Simulation summary

| Crystal | Space group | Method | Site moments (Sc) [μB] |
|---|---|---|---|
| NaSc4F12 | I4/mmm | r2SCAN | 0.16 |